Simulation summary

## Fe₂Pd (Cmmm, no. 65)
HISS results
net spin moment: 2.28 Bohr magnetons per atom

## germanium disulphide (Fdd2, no. 43), +3% [001]/[010] shear strain
r2SCAN meta-GGA results
wavenumber of the lowest-lying optical phonon at the Brillouin zone centre (negative if imaginary): 35.21 cm-1
direction-averaged optical dielectric constant: 4.270
mean long-wavelength refractive index: 2.067
lab value: unstrained GeS2 (orthorhombic, Fdd2): refractive index 2.25 (single crystal, least principal value, yellow light)